DFT results

1. regular C-O bond near the interface of SiO2 on 4H-SiC(1-100), 0.4 Å into the amorphous SiO2 from interface 1, total charge 0, reaction: C-O + HF → C-F + H-O: r²SCAN+rVV10 (remark: one path at one site in one model; may include a change elsewhere in the stack; not checked against measurements) initial-state energy relative to the isolated neutral site and gas-phase HF -0.41 eV, TS energy referenced to the separated reactants, neutral site and gas-phase HF 1.46 eV, energy of the final state with respect to the neutral site plus free HF 0.71 eV
2. ordinary Si–O bond in the vicinity of the interface of amorphous Al2O3 on amorphous SiO2, 0.4 Å into the amorphous Al2O3 from interface 1, total charge 0, reaction: Si-O + HF → Si-F + H-O: r2SCAN meta-GGA (remark: one path at one site in one model; an end point may not be fully relaxed; not checked against measurements) initial-state energy relative to the isolated neutral site and gas-phase HF -0.45 eV, TS energy referenced to the separated reactants, neutral site and gas-phase HF 1.49 eV, energy of the final state with respect to the neutral site plus free HF 0.70 eV